{"compound": "silver cyanide", "space_group": "R3m, rhombohedral", "system": "+1% biaxial strain in the (11-20) plane", "method": "PET-OMAD-S+D3(BJ) (machine-learned potential)", "remark": "doubtful: it relaxed to a cell whose proportions differ from the given one's by over 8%", "volume [Å³/atom]": 16}
{"compound": "HfV₃In₂C₂", "space_group": "P3m1, trigonal", "method": "PBEsol", "volume [Å³/atom]": 14}